Calculated properties

crystal & theory & remark & harmonic free energy of adsorption at 10 Pa and 200 °C [eV] & harmonic free energy of adsorption at 10 Pa and 300 °C [eV] & harmonic free energy of adsorption at 10 Pa and 400 °C [eV] \\
\hline
CH3 adsorbed on Al/Cu-terminated θ-CuAl2(101) & rev-vdW-DF2 & this method missed its lab check on binding energies & -1.02 & -0.79 & -0.57 \\